{"formula": "CuPt-ordered In0.5Al0.5P", "case": "under biaxial strain of -3% in the (0001) plane", "xc": "DFT (PBEsol)", "E(ε) − E(0) [meV atom⁻¹]": 21.45, "avg. in-plane stress (+ = tension) [GPa]": -5.167}